Simulation summary

Sr₃CaCu₂Sb₂ in P-4m2 by GGA-PBEsol => bulk modulus 36 GPa
MoIr₂Rh₄Ga in P4/mmm by GGA-PBEsol => formation energy -0.31 eV per atom
MoPt₁₂In₃ in P4/mmm, neutral vacancy on the Pt sublattice (site 2 of 5), vs. pure elements, 32 atoms/cell by rVV10 => formation energy 1.20 eV
(010) MgHgZnS₃ surface in Imm2, 8.0 Å thick layer by GGA-PBEsol => calculated band gap 1.59 eV
Mg₅RhAg in P4/mmm, neutral vacancy on the Rh sublattice, vs. pure elements, 28 atoms/cell by GGA-PBEsol => formation energy 1.70 eV
(100) InAl₂P₂As surface in I-4m2, 4.0 Å thick layer by HISS => electron affinity 3.27 eV
Ta₂WTe₄S₂ in Cm by rev-vdW-DF2 (remark: doubtful: the cell and its end members may not have kept one structure) => energy of mixing from Ta2WTe6 and Ta2WS6 in the C2/m structure 11.71 meV/atom
(11-20) CoPt₂Ni₂Si₄ surface in P3m1, 3.9 Å thick layer by GGA-PBEsol => surface energy 1.66 J/m²